First-principles data

HSE06-D3(BJ) on r2SCAN+rVV10 geometries run on one Br atom on free-standing monovacancy (V_C) graphene (remark: barely checked against measurements) finished: ΔE vs a pristine-sheet adatom (deepest site) = -1.81 eV